Crystal; Space group; Functional; Lowest optical phonon frequency at Γ (imaginary shown as negative) [1/cm]
matlockite-type GdOCl; -; DFT-r2SCAN; -185.8
MoAu2; #227; DFT-PBEsol; -59.97